{"formula": "ThH2Po", "sg": "Pmmn, No. 59", "xc": "r²SCAN", "energy separation ΔE to the next valence band [eV]": 0.41}
{"formula": "TlClO4", "sg": "Pnma, No. 62", "xc": "r²SCAN", "energy separation ΔE to the next valence band [eV]": 0.02}
{"formula": "Al3AgAs2Te2", "sg": "P-4m2, No. 115", "xc": "r2SCAN+rVV10", "energy separation ΔE to the next valence band [eV]": 0.00}
{"formula": "AuAgBaTe2", "sg": "Cmme, No. 67", "xc": "r2SCAN+rVV10", "energy separation ΔE to the next valence band [eV]": 0.75}
{"formula": "C16H11ClOSe", "sg": "P-1, No. 2", "xc": "r2SCAN+rVV10", "energy separation ΔE to the next valence band [eV]": 0.04}
{"formula": "K2Mg2Nb4O13", "sg": "C2/m", "xc": "r²SCAN", "energy separation ΔE to the next valence band [eV]": 0.01}
{"formula": "MgBaSbF", "sg": "P4/nmm, No. 129", "xc": "r2SCAN+rVV10", "energy separation ΔE to the next valence band [eV]": 0.00}
{"formula": "Tl2LiSbO6", "sg": "R3, No. 146", "xc": "r²SCAN", "energy separation ΔE to the next valence band [eV]": 0.00}
{"formula": "BaHg(SeO3)2", "sg": "R-3", "xc": "r²SCAN", "energy separation ΔE to the next valence band [eV]": 0.20}
{"formula": "La4Ba3O9", "sg": "R3, No. 146", "xc": "r²SCAN", "energy separation ΔE to the next valence band [eV]": 0.07}
{"formula": "In2NaI3", "sg": "Immm, No. 71", "xc": "r2SCAN+rVV10", "energy separation ΔE to the next valence band [eV]": 0.69}
{"formula": "CdZnTeSe", "sg": "I212121", "xc": "r2SCAN+rVV10", "energy separation ΔE to the next valence band [eV]": 0.00}